Calculated properties

crystal	symmetry	method	remark	result
Sr2NpZrS6	No. 14	HSE	-	computed Eg^dir 2.52 eV
C13H14N2O2	P-1	HSE	-	computed Eg^dir 4.42 eV; computed band gap with SOC 4.40 eV
C40H32N2O2	No. 5	HSE	-	computed Eg^dir 2.89 eV; computed band gap with SOC 2.84 eV
In3GaO6	Cmc21	GW (G₀W₀@r²SCAN)	-	computed Eg^dir 2.46 eV; quasiparticle residue at the top of the valence band 0.76; renormalisation factor Z at the conduction-band minimum 0.83; computed band gap with SOC 2.47 eV; computed minimum vertical band gap in the presence of SOC 2.47 eV
MnZr(BO3)2	No. 148	r²SCAN+U	-	computed Eg^dir 3.69 eV
K3Cu2Cl9	No. 164	HSE	-	computed Eg^dir 1.30 eV
Ag3Sn2Si3P6	No. 217	HSE	-	computed Eg^dir 0.55 eV; computed band gap with SOC 0.50 eV; computed minimum vertical band gap in the presence of SOC 0.54 eV
CsCaTmBr6	P312	HSE	4f levels left out	computed Eg^dir 6.10 eV